Simulation summary

a free-standing (100) film of 6 cation layers cut from α-PbO2-type (Pbcn) GeO2, indexed on a 4.3 × 5.3 × 4.8 Å cell, with 1 H2O taken up on each face per 25 Å² cell by r2SCAN+rVV10 (remark: not checked against measurements) => average metal–OH bond length of surface μ_2-OH 1.93 angstrom, average Bader charge of surface OH bonded to 2 cations -0.60 e